DFT results

formula, space group, theory, remark, MgB₂F₈–MgAl₂F₈ mixing energy (C2/m endmembers as reference) [meV/atom]
monoclinic MgAlBF₈, Cm, r2SCAN+D3(BJ), doubtful, 9.573